When VW₂Mo [Fm-3m] is calculated with r2SCAN, the G is 120.5 GPa and the modulus of elasticity in tension is 316 GPa.

When Sc2AlSi2 [Immm] is calculated with r2SCAN, the G is 71 GPa and the modulus of elasticity in tension is 175 GPa.